Computed values

AlCu (Pmmn, no. 59) (+3.6% (010) biaxial strain, out-of-plane dimension fixed) was studied in PET-MAD-S 1.6 (machine-learned potential), where its lowest q = 0 optical phonon frequency ν_opt (minus sign if imaginary) equals 111.7 cm⁻¹.
Within MACE-MPA-0 (machine-learned potential), Au4CuAl5 (P-6m2, no. 187) (remark: doubtful: it relaxed to a cell whose proportions differ from the given one's by over 8%) is found to have a lowest q = 0 optical phonon frequency ν_opt (minus sign if imaginary) of 29.99 cm⁻¹.